formula	method	remark	formation energy relative to CH₄(g) and H₂(g) [eV]
CCCHCHCC adsorbed on the TiSi₂ (131) facet terminated by silicon and titanium (C54 structure, a axis shortest, c axis longest)	rev-vdW-DF2	this method missed its lab check	7.04